DFT results

ωB97M-V//ωB97X-D3(BJ) gives the gas-phase dissociation SnF4(NMe3)⁺ (in loosely held pieces) → SnF3(NMe3)⁺ + F (remark: not checked against measurements) a dissociation energy at 0 K of 3.03 eV.